Simulation summary

zinc indium fluoride (ZnInF5) (space group No. 15), neutral vacancy on the F sublattice (V(F)) (site 3 of 3), 28-atom simulation cell by HISS => computed largest gap near E_F 3.983 eV, computed gap between the highest occupied and lowest unoccupied levels 1.627 eV, net μ_spin per cell 1 μB, largest on-site spin moment 0.191 μB
Fe9AlGa2 (space group P-3m1) by DFT (PBEsol) => computed energy band gap 0.0 eV